Simulation summary

Q: What does RPBE//r2SCAN+rVV10 give for the reaction Ru* + CO(g) → Ru(CO)* at the added Ru atom (originally bonded to 3 Ru) on (0001) surface of ruthenium with one adatom (1.57 nm² supercell) (remark: not checked against measurements; its electronic state is in doubt)?
A: The reaction energy of the ligand's uptake is -1.40 eV.

Task: estimate the HSE06 ΔSCF on r2SCAN geometries result for an O atom (neighbours Zn at 1.93 Å (which has 3 O), Zn at 1.97 Å (4 O), In at 2.11 Å (5 O), Zn at 2.26 Å (4 O); 3.2 Å from the defect) at interstitial H (charge -1; as H on metal; nearest metals Zn at 1.7 Å, Zn at 1.8 Å, In at 3.1 Å, In at 3.4 Å and Zn at 3.7 Å) in low-density amorphous InGaZnO4 (5.24 g/cm³) (remark: not checked against measurements; a learned potential made the glass; the structure isn't a minimum in HSE06; usually not the lowest form at this charge; includes a lasting rearrangement of the glass; without the cell's charged background, about 0.2 eV higher per unit of positive charge).
Answer: core-level O 1s binding-energy shift (relative to its element's mean in the defect-free film) -0.32 eV

Q: What does RPBE//r2SCAN+rVV10 give for the reaction O-H* + (O)2SiHCl* → (O)3SiH* + HCl (later ligand exchange; following O-H* + SiHCl3 → O-SiHCl2* + HCl and then O-H* + O-SiHCl2* → (O)2SiHCl* + HCl; the grafted Si is bonded to two O of the surface) on amorphous SiO2 with 4.1 OH per nm² (1.45 nm² cell) (remark: r2SCAN+rVV10 missed its lab check on barriers; may be largely strain; one patch of a glass that a learned potential made)?
A: The activation barrier is 2.36 eV and the reverse barrier (from the adsorbed products) is 0.51 eV.

Q: What does r2SCAN give for arsenic diffusing interstitially in HfO2 (Pca21) (path: the lowest for long-range travel along one line, charge -1) (remark: not checked against measurements)?
A: The migration barrier is 0.57 eV.

Q: What does PBEsol give for the band of the symmetric Mo-O stretch of O bonded to Mo (one mode per cell) at the reacting site after the step Si-H* + MoO2Cl2 → Si-MoO2Cl* + HCl on Si(111) slab with a single H atom adsorbed on every top-layer atom (1.2 nm² surface cell) (remark: the product may have lower forms)?
A: The harmonic wavenumber is 994 cm-1.

Q: What does optB88-vdW//rev-vdW-DF2 give for the reaction Mo(C2H5)Cl3* → MoCl3* + C2H5* on Mo(110) (remark: the same calculation in rev-vdW-DF2 missed its lab check; a bond is so stretched that an adsorbate may be little more than its pieces; only an estimate, as no saddle converged; the top lies below the separated reactants or products)?
A: The activation barrier from the adsorbed reactant is 0.16 eV.

Task: estimate the r2SCAN result for Ti substituting for Si at the (211) twin boundary in C11b WSi2 (replacing the most tightly squeezed silicon atom, one solute atom for every 0.85 nm²) (remark: not checked against measurements).
Answer: segregation energy from a substitutional site in bulk WSi2 (negative if bound) -0.32 eV

Q: What does RPBE//rev-vdW-DF2 give for *CH3OH → *CH2OH + *H over Ir(211) (remark: not checked against measurements)?
A: The reaction energy (each species adsorbed separately) is -0.65 eV.